According to scalar-relativistic ωB97M-V, the H–K pair (neutral atoms, isolated) (lowest state identified, atoms colliding head-on, vs. initial relative kinetic energy) (remark: not checked against measurements) has a distance of closest approach at 1 eV of 1.402 angstrom, a distance of closest approach at 3 eV of 1.245 angstrom, a distance of closest approach at 10 eV of 0.955 angstrom, a distance of closest approach at 30 eV of 0.674 angstrom, a distance of closest approach at 100 eV of 0.4423 angstrom and a distance of closest approach at 300 eV of 0.2658 angstrom. According to scalar-relativistic ωB97M-V, the Sr–Lu pair (neutral atoms, isolated) (lowest state identified, atoms colliding head-on, vs. initial relative kinetic energy) (remark: not checked against measurements) has a distance of closest approach at 1000 eV of 0.687 angstrom and a distance of closest approach at 3000 eV of 0.508 angstrom. At the scalar-relativistic LDA level, the B–Ni pair (neutral atoms, isolated) (lowest state identified, atoms colliding head-on, vs. initial relative kinetic energy) (remark: not checked against measurements) shows a distance of closest approach at 1 eV of 1.171 angstrom, a distance of closest approach at 3 eV of 1.125 angstrom, a distance of closest approach at 10 eV of 1.015 angstrom, a distance of closest approach at 30 eV of 0.861 angstrom, a distance of closest approach at 100 eV of 0.672 angstrom and a distance of closest approach at 300 eV of 0.4993 angstrom. At the scalar-relativistic MP2 level, an isolated pair of neutral Rb and Rh atoms (lowest electronic state found, head-on collision, by centre-of-mass energy) (remark: not checked against measurements) shows a distance of closest approach at 30 eV of 1.375 angstrom, a distance of closest approach at 100 eV of 1.128 angstrom, a distance of closest approach at 300 eV of 0.904 angstrom, a distance of closest approach at 1000 eV of 0.659 angstrom and a distance of closest approach at 3000 eV of 0.4688 angstrom. At the scalar-relativistic CCSD(T) level, the V–Hg pair (neutral atoms, isolated) (lowest state identified, atoms colliding head-on, vs. initial relative kinetic energy) (remark: not checked against measurements) shows a distance of closest approach at 1 eV of 2.293 angstrom, a distance of closest approach at 3 eV of 2.032 angstrom, a distance of closest approach at 10 eV of 1.722 angstrom, a distance of closest approach at 30 eV of 1.434 angstrom and a distance of closest approach at 100 eV of 1.127 angstrom. At the scalar-relativistic CCSD(T) level, the Rb–Ba pair (neutral atoms, isolated) (lowest state identified, atoms colliding head-on, vs. initial relative kinetic energy) (remark: not checked against measurements) shows a distance of closest approach at 1000 eV of 0.703 angstrom. At the scalar-relativistic r2SCAN level, the Mo–Rh pair (neutral atoms, isolated) (lowest state identified, atoms colliding head-on, vs. initial relative kinetic energy) (remark: not checked against measurements) shows a distance of closest approach at 1000 eV of 0.683 angstrom and a distance of closest approach at 3000 eV of 0.4843 angstrom. According to scalar-relativistic MP2, the Na–Pt pair (neutral atoms, isolated) (lowest state identified, atoms colliding head-on, vs. initial relative kinetic energy) (remark: not checked against measurements; lacks spin-orbit coupling, which matters here) has a distance of closest approach at 1 eV of 1.830 angstrom, a distance of closest approach at 3 eV of 1.704 angstrom, a distance of closest approach at 10 eV of 1.485 angstrom, a distance of closest approach at 30 eV of 1.260 angstrom and a distance of closest approach at 100 eV of 1.000 angstrom. According to scalar-relativistic LDA, the Ar–Cs pair (neutral atoms, isolated) (lowest state identified, atoms colliding head-on, vs. initial relative kinetic energy) (remark: not checked against measurements) has a distance of closest approach at 1 eV of 2.546 angstrom, a distance of closest approach at 3 eV of 2.251 angstrom, a distance of closest approach at 10 eV of 1.892 angstrom, a distance of closest approach at 30 eV of 1.543 angstrom, a distance of closest approach at 100 eV of 1.178 angstrom and a distance of closest approach at 300 eV of 0.870 angstrom. According to scalar-relativistic r2SCAN, the Ne–Tl pair (neutral atoms, isolated) (lowest state identified, atoms colliding head-on, vs. initial relative kinetic energy) (remark: not checked against measurements; lacks spin-orbit coupling, which matters here) has a distance of closest approach at 1 eV of 2.125 angstrom, a distance of closest approach at 3 eV of 1.850 angstrom, a distance of closest approach at 10 eV of 1.552 angstrom, a distance of closest approach at 30 eV of 1.291 angstrom and a distance of closest approach at 100 eV of 1.012 angstrom. At the scalar-relativistic PBE0 level, the Ar–Re pair (neutral atoms, isolated) (lowest state identified, atoms colliding head-on, vs. initial relative kinetic energy) (remark: not checked against measurements; lacks spin-orbit coupling, which matters here) shows a distance of closest approach at 1 eV of 2.420 angstrom, a distance of closest approach at 3 eV of 2.025 angstrom, a distance of closest approach at 10 eV of 1.666 angstrom, a distance of closest approach at 30 eV of 1.376 angstrom and a distance of closest approach at 100 eV of 1.080 angstrom. At the scalar-relativistic r2SCAN level, the H–Mo pair (neutral atoms, isolated) (lowest state identified, atoms colliding head-on, vs. initial relative kinetic energy) (remark: not checked against measurements) shows a distance of closest approach at 1000 eV of 0.185 angstrom and a distance of closest approach at 3000 eV of 0.0986 angstrom. At the scalar-relativistic ωB97M-V level, the B–As pair (neutral atoms, isolated) (lowest state identified, atoms colliding head-on, vs. initial relative kinetic energy) (remark: not checked against measurements) shows a distance of closest approach at 1 eV of 1.409 angstrom, a distance of closest approach at 3 eV of 1.339 angstrom, a distance of closest approach at 10 eV of 1.195 angstrom, a distance of closest approach at 30 eV of 0.996 angstrom, a distance of closest approach at 100 eV of 0.736 angstrom and a distance of closest approach at 300 eV of 0.532 angstrom. According to scalar-relativistic CCSD(T), the Cl–Se pair (neutral atoms, isolated) (lowest state identified, atoms colliding head-on, vs. initial relative kinetic energy) (remark: not checked against measurements) has a distance of closest approach at 1000 eV of 0.522 angstrom. According to scalar-relativistic CCSD(T), an isolated pair of neutral Sc and Sb atoms (lowest electronic state found, head-on collision, by centre-of-mass energy) (remark: not checked against measurements) has a distance of closest approach at 1000 eV of 0.608 angstrom and a distance of closest approach at 3000 eV of 0.418 angstrom. According to scalar-relativistic LDA, the B–Pb pair (neutral atoms, isolated) (lowest state identified, atoms colliding head-on, vs. initial relative kinetic energy) (remark: not checked against measurements) has a distance of closest approach at 300 eV of 0.651 angstrom, a distance of closest approach at 1000 eV of 0.4377 angstrom and a distance of closest approach at 3000 eV of 0.2856 angstrom. According to scalar-relativistic Hartree-Fock, the Si–I pair (neutral atoms, isolated) (lowest state identified, atoms colliding head-on, vs. initial relative kinetic energy) (remark: not checked against measurements) has a distance of closest approach at 1 eV of 1.953 angstrom, a distance of closest approach at 3 eV of 1.854 angstrom, a distance of closest approach at 10 eV of 1.660 angstrom, a distance of closest approach at 30 eV of 1.412 angstrom, a distance of closest approach at 100 eV of 1.084 angstrom and a distance of closest approach at 300 eV of 0.811 angstrom. According to scalar-relativistic Hartree-Fock, the Xe–Bi pair (neutral atoms, isolated) (lowest state identified, atoms colliding head-on, vs. initial relative kinetic energy) (remark: not checked against measurements) has a distance of closest approach at 300 eV of 1.076 angstrom, a distance of closest approach at 1000 eV of 0.801 angstrom and a distance of closest approach at 3000 eV of 0.584 angstrom. At the scalar-relativistic PBE0 level, the As–Rh pair (neutral atoms, isolated) (lowest state identified, atoms colliding head-on, vs. initial relative kinetic energy) (remark: not checked against measurements) shows a distance of closest approach at 1 eV of 1.731 angstrom, a distance of closest approach at 3 eV of 1.664 angstrom, a distance of closest approach at 10 eV of 1.525 angstrom, a distance of closest approach at 30 eV of 1.341 angstrom, a distance of closest approach at 100 eV of 1.105 angstrom and a distance of closest approach at 300 eV of 0.872 angstrom. According to scalar-relativistic ωB97M-V, the Mg–Pb pair (neutral atoms, isolated) (lowest state identified, atoms colliding head-on, vs. initial relative kinetic energy) (remark: not checked against measurements; lacks spin-orbit coupling, which matters here) has a distance of closest approach at 1 eV of 2.161 angstrom, a distance of closest approach at 3 eV of 1.965 angstrom, a distance of closest approach at 10 eV of 1.665 angstrom, a distance of closest approach at 30 eV of 1.363 angstrom and a distance of closest approach at 100 eV of 1.061 angstrom. According to scalar-relativistic PBE0, the Ar–Mn pair (neutral atoms, isolated) (lowest state identified, atoms colliding head-on, vs. initial relative kinetic energy) (remark: not checked against measurements) has a distance of closest approach at 1000 eV of 0.4802 angstrom and a distance of closest approach at 3000 eV of 0.3211 angstrom. According to scalar-relativistic LDA, the Ca–Fe pair (neutral atoms, isolated) (lowest state identified, atoms colliding head-on, vs. initial relative kinetic energy) (remark: not checked against measurements) has a distance of closest approach at 1000 eV of 0.4973 angstrom and a distance of closest approach at 3000 eV of 0.3324 angstrom. At the scalar-relativistic LDA level, the As–Hf pair (neutral atoms, isolated) (lowest state identified, atoms colliding head-on, vs. initial relative kinetic energy) (remark: not checked against measurements; lacks spin-orbit coupling, which matters here) shows a distance of closest approach at 1 eV of 1.771 angstrom, a distance of closest approach at 3 eV of 1.716 angstrom, a distance of closest approach at 10 eV of 1.585 angstrom, a distance of closest approach at 30 eV of 1.388 angstrom and a distance of closest approach at 100 eV of 1.126 angstrom. At the scalar-relativistic Hartree-Fock level, the Br–Sr pair (neutral atoms, isolated) (lowest state identified, atoms colliding head-on, vs. initial relative kinetic energy) (remark: not checked against measurements) shows a distance of closest approach at 1000 eV of 0.625 angstrom and a distance of closest approach at 3000 eV of 0.4425 angstrom. At the scalar-relativistic r2SCAN level, the S–Ta pair (neutral atoms, isolated) (lowest state identified, atoms colliding head-on, vs. initial relative kinetic energy) (remark: not checked against measurements) shows a distance of closest approach at 1000 eV of 0.577 angstrom and a distance of closest approach at 3000 eV of 0.4082 angstrom. At the scalar-relativistic ωB97M-V level, an isolated pair of neutral H and V atoms (lowest electronic state found, head-on collision, by centre-of-mass energy) (remark: not checked against measurements) shows a distance of closest approach at 1000 eV of 0.1444 angstrom and a distance of closest approach at 3000 eV of 0.0697 angstrom. According to scalar-relativistic LDA, the H–Zn pair (neutral atoms, isolated) (lowest state identified, atoms colliding head-on, vs. initial relative kinetic energy) (remark: not checked against measurements) has a distance of closest approach at 1 eV of 1.128 angstrom, a distance of closest approach at 3 eV of 1.021 angstrom, a distance of closest approach at 10 eV of 0.838 angstrom, a distance of closest approach at 30 eV of 0.634 angstrom, a distance of closest approach at 100 eV of 0.4283 angstrom and a distance of closest approach at 300 eV of 0.2843 angstrom. According to scalar-relativistic MP2, the Na–Se pair (neutral atoms, isolated) (lowest state identified, atoms colliding head-on, vs. initial relative kinetic energy) (remark: not checked against measurements) has a distance of closest approach at 1000 eV of 0.454 angstrom and a distance of closest approach at 3000 eV of 0.2992 angstrom. According to scalar-relativistic LDA, the He–Sc pair (neutral atoms, isolated) (lowest state identified, atoms colliding head-on, vs. initial relative kinetic energy) (remark: not checked against measurements) has a distance of closest approach at 1 eV of 1.595 angstrom, a distance of closest approach at 3 eV of 1.355 angstrom, a distance of closest approach at 10 eV of 1.089 angstrom, a distance of closest approach at 30 eV of 0.823 angstrom, a distance of closest approach at 100 eV of 0.549 angstrom and a distance of closest approach at 300 eV of 0.3657 angstrom. According to scalar-relativistic r2SCAN, the S–Ni pair (neutral atoms, isolated) (lowest state identified, atoms colliding head-on, vs. initial relative kinetic energy) (remark: not checked against measurements) has a distance of closest approach at 1000 eV of 0.4741 angstrom and a distance of closest approach at 3000 eV of 0.3186 angstrom. At the scalar-relativistic ωB97M-V level, the Zn–La pair (neutral atoms, isolated) (lowest state identified, atoms colliding head-on, vs. initial relative kinetic energy) (remark: not checked against measurements) shows a distance of closest approach at 1 eV of 2.308 angstrom, a distance of closest approach at 3 eV of 2.063 angstrom, a distance of closest approach at 10 eV of 1.733 angstrom, a distance of closest approach at 30 eV of 1.433 angstrom, a distance of closest approach at 100 eV of 1.125 angstrom and a distance of closest approach at 300 eV of 0.883 angstrom. At the scalar-relativistic Hartree-Fock level, the Sc–Ba pair (neutral atoms, isolated) (lowest state identified, atoms colliding head-on, vs. initial relative kinetic energy) (remark: not checked against measurements) shows a distance of closest approach at 3 eV of 2.355 angstrom, a distance of closest approach at 10 eV of 1.891 angstrom, a distance of closest approach at 30 eV of 1.538 angstrom, a distance of closest approach at 100 eV of 1.174 angstrom, a distance of closest approach at 300 eV of 0.886 angstrom and a distance of closest approach at 1000 eV of 0.614 angstrom.